Computed values

cubic O3Y2 (Ia-3, cubic), substitutional zinc impurity at the yttrium site, charge 0, spin 1/2, on the Y site with 6 O at a mean 2.28 Å, about C1 symmetry, nucleus: Y with 6 O at 2.23 to 2.37 Å, 2.37 Å from the atom with the most spin by r²SCAN on HSE06 geometries (remark: a lower, rearranged state exists; the isotropic part lacks core polarization) → A_iso(⁸⁹Y) 5.36 MHz, anisotropic ⁸⁹Y hyperfine parameter b (A∥ = a + 2b) 0.21 MHz
bare β-Ga2O3(010), etch step *Ga + *OH + HBr(g) → *Ga-Br + H2O(g) (HBr turning OH into H2O; once the site has reacted with 1 HBr), 1.37 nm² cell by r²SCAN+rVV10 (remark: the surface is metastable, as it has a lower form) → length of the newly formed Ga–Br bond in the product 2.45 Å
clean Si(111)-2×2 adatom surface, reaction P(SiH3)3(g) → P(SiH3)2* + SiH3* (dissociative adsorption; P(SiH3)2 goes to the Si adatom and SiH3 to the Si rest atom) at an adatom and the nearest rest atom (bare Si and bare Si), 1.54 nm² cell by rev-vdW-DF2//r²SCAN+rVV10 (remark: not checked against measurements; the surface has already gained unpaired spins) → reactant adsorption energy (negative if bound) -0.95 eV
Ru(0001), with a full layer of H in fcc hollows, C atom (in C12H31MoN4, which has no bond to the surface; bonded to 3 H and N; C-N 1.48 Å; one of 3 alike) of reacted Mo(NtBu)2(NMe2)2 (turned into C12H31MoN4 (with H from the slab, with no bond to the surface)), coverage 0.63 per nm² by r²SCAN+rVV10 (remark: other products may be lower) → internuclear distance of the carbon-hydrogen bond 1.09 Å, height h above the top non-H atom of the adsorbate-free slab 3.7 Å
(100) surface of LiF, ligand transfer F* + SiHCl(CH3)2 → H* + SiFCl(CH3)2, which hands H to a top Li atom (originally bonded to 5 F), 1.18 nm² cell by rev-vdW-DF2//r²SCAN+rVV10 (remark: r2SCAN+rVV10 missed its lab check on barriers; a lower path may exist; a surface atom is also pulled from its site; the saddle may be that of another motion) → activation barrier relative to the adsorbed state 2.69 eV, energy of the TS referenced to the separated reactants 2.43 eV, activation energy of the reverse reaction, measured from the adsorbed products 0.14 eV
Al diffusion along the Σ19 (116)[1-10] symmetric tilt grain boundary in bcc Mo by r2SCAN (remark: this method missed its lab check; may depend on the cell's width; a lower path may exist) → E_m of the Al–vacancy complex on Mo sites, ∥ [33-1] 2.73 eV
OH-terminated α-quartz SiO2(0001) with 9.7 OH nm⁻² as geminal silanols, surface O atom (bonded to H and Si, and to In of the adsorbate; donating an H bond to O; 0.2 Å below the adsorbate-free surface's top heavy atom) beside intact adsorbed InCl3, coverage 0.70 per nm² by HSE06 ΔSCF on r²SCAN+rVV10 geometries (remark: its lab check passed, but had no case like this) → O 1s binding energy (referenced to the vacuum level of the adsorbate-free surface, calibrated to one measured line) 538.79 eV, O 1s CLS relative to the substrate component 0.81 eV
hydroxylated monoclinic HfO2(-111), with 2.3 terminal OH and 2.3 bridging OH per nm², reaction O-H* + O-SiH(NMe2)2* → (O)2SiH(NMe2)* + HNMe2 (later ligand exchange; following O-H* + SiH(NMe2)3 → O-SiH(NMe2)2* + HNMe2; the grafted Si is bonded to one O of the surface), 1.31 nm² cell by transition-state theory on RPBE//r²SCAN+rVV10 (remark: r2SCAN+rVV10 missed its lab check on barriers; a higher saddle may lie on the way; other bonds change too) → lg(k/s⁻¹) for passage through the transition state at 100 °C -0.4, lg(k/s⁻¹) for passage through the transition state at 200 °C 2.6, lg(k/s⁻¹) for passage through the transition state at 300 °C 4.5, lg(k/s⁻¹) for passage through the transition state at 400 °C 5.9